DFT results

samarium zirconate (Fd-3m) by r²SCAN -> energy offset between the first and second valence bands 0.00 eV
Zr2NiRuBi2 (I-42d) by r²SCAN -> energy offset between the first and second valence bands 0.10 eV
ZrH2Se (R3m) by r²SCAN -> energy offset between the first and second valence bands 1.48 eV
SeI3 (C2/m) by r²SCAN+rVV10 -> energy offset between the first and second valence bands 0.08 eV
potassium diiodoaurate (R-3m) by r²SCAN+rVV10 -> energy offset between the first and second valence bands 0.00 eV
anti-PbCl2-type cesium sulfide by r²SCAN+rVV10 -> energy offset between the first and second valence bands 0.00 eV
NaDySiO4 (Pnma) by r²SCAN -> energy offset between the first and second valence bands 0.00 eV
K5TlBr6 (C2/m) by r²SCAN+rVV10 -> energy offset between the first and second valence bands 0.72 eV
AgSc(SeO4)2 (C2/m) by r²SCAN -> energy offset between the first and second valence bands 0.41 eV
CsRb2Tl3Cl6 (C2/m) by r²SCAN+rVV10 -> energy offset between the first and second valence bands 0.16 eV
Tl2Ba(SeO3)2 (R-3m) by r²SCAN+rVV10 -> energy offset between the first and second valence bands 0.16 eV
AgPdSbS3 (P212121) by r²SCAN -> energy offset between the first and second valence bands 0.00 eV
K2CdPb (Cmcm) by r²SCAN -> energy offset between the first and second valence bands 0.40 eV
niobium dioxyfluoride (Cc) by r²SCAN -> energy offset between the first and second valence bands 0.01 eV
K2CuRhBr6 (Fm-3m) by r²SCAN+rVV10 -> energy offset between the first and second valence bands 0.00 eV
BaYAgSe3 (Cmcm) by r²SCAN+rVV10 -> energy offset between the first and second valence bands 0.00 eV
ordered Mg0.25Cd0.75O (Pmmm) by r²SCAN -> energy offset between the first and second valence bands 0.02 eV
δ1-lithium zinc phosphate by r²SCAN -> energy offset between the first and second valence bands 0.00 eV
TlBiZn2Cl8 (R-3) by r²SCAN+rVV10 -> energy offset between the first and second valence bands 0.02 eV
YPdScSe3 (Cmcm) by r²SCAN -> energy offset between the first and second valence bands 0.12 eV
Pb4MgSe5 (R-3m) by r²SCAN+rVV10 -> energy offset between the first and second valence bands 0.79 eV
Ca2As3 (P2/c) by r²SCAN -> energy offset between the first and second valence bands 0.04 eV
Sc2SnSe4 (C2/m) by r²SCAN+rVV10 -> energy offset between the first and second valence bands 0.99 eV
Ba3InSe4Br (I4/mcm) by r²SCAN+rVV10 -> energy offset between the first and second valence bands 0.07 eV